First-principles data

According to r²SCAN on r²SCAN+rVV10 geometries, the adsorbed product of the step O-H* + O-SiCl3* → (O)2SiCl2* + HCl (earlier: SiCl4 binds at O-H and loses Cl as HCl) on hydroxylated α-Al2O3(0001), with 15.3 bridging OH per nm² (coverage 0.73 per nm²) (remark: the product may have lower forms) has an adsorbate-induced vacuum level shift relative to the adsorbate-free surface of 1.09 eV.